1. vitreous InGaZnO4, reaction Ga-O + CH3OH → Ga-OCH3 + H-O of one molecule with one Ga-O bond, representative 1.86 Å Ga–O bond, attacked Ga with 5 O neighbours, leaving O with 2 Ga, 1 In, 1 Zn at 91°, 100°, 158° to the bond: transition-state theory on r2SCAN+rVV10 (remark: not checked against measurements; a learned potential made the glass; other bonds change too; the search is unsure in glasses with a metal; the attacked bond doesn't fully break; includes a lasting rearrangement of the glass; no tunnelling or back reaction) log10(r/s⁻¹) for the per-bond rate r at 400 °C and an equilibrium gas pressure of 1 bar -17.1, log10(r/s⁻¹) for the per-bond rate r at 900 °C and an equilibrium gas pressure of 1 bar -8.4